Computed values

Task: estimate the r2SCAN+rVV10 result for Bi [I4₁/amd, no. 141].
Answer: density ρ 10.61 g cm⁻³, E_compound − E_competing phases 88 meV atom⁻¹, cohesive energy per atom 2.44 eV atom⁻¹ and D(EF) 0.43 per eV per atom
When Bi (R-3m) is measured, the cohesive energy is 209.2 kJ/mol (enthalpy of atomisation at 298 K). When Bi (native bismuth, R-3m) is measured, the density is 9.8 g/cm³.

Q: What does r2SCAN+rVV10 give for Bi₂SnTe₅ [P1, no. 1]?
A: The density ρ is 7.01 g cm⁻³, the E_compound − E_competing phases is 19 meV atom⁻¹ and the cohesive energy per atom is 2.86 eV atom⁻¹.

Task: estimate the r2SCAN+U result for ZnV₄O₉ [P4/n, no. 85].
Answer: density ρ 4.05 g cm⁻³ and E_compound − E_competing phases 65 meV atom⁻¹

Q: What does r2SCAN give for Y2Fe3Ir [R-3m]?
A: The density ρ is 8.68 g cm⁻³, the E_compound − E_competing phases is 49 meV atom⁻¹, the cohesive energy per atom is 5.23 eV atom⁻¹ and the D(EF) is 0.40 per eV per atom.

Q: What does r2SCAN give for Rh₅AuC₄ [P3̄m1, no. 164]?
A: The density ρ is 10.80 g cm⁻³, the E_compound − E_competing phases is 584 meV atom⁻¹, the cohesive energy per atom is 5.52 eV atom⁻¹ and the D(EF) is 0.59 per eV per atom.

Task: estimate the r2SCAN result for Hf₃Fe₃Ga₂Ge [P6̄2m, no. 189].
Answer: density ρ 10.69 g cm⁻³, E_compound − E_competing phases 55 meV atom⁻¹, cohesive energy per atom 5.14 eV atom⁻¹ and D(EF) 0.54 per eV per atom

Q: What does r2SCAN+rVV10 give for Sb₃Te₇ [C2, no. 5]?
A: The density ρ is 6.33 g cm⁻³, the E_compound − E_competing phases is 12 meV atom⁻¹ and the cohesive energy per atom is 2.68 eV atom⁻¹.

Q: What does r2SCAN+rVV10 give for Au₂SnMoS₆ [P1, no. 1]?
A: The density ρ is 5.78 g cm⁻³, the E_compound − E_competing phases is 55 meV atom⁻¹ and the cohesive energy per atom is 3.99 eV atom⁻¹.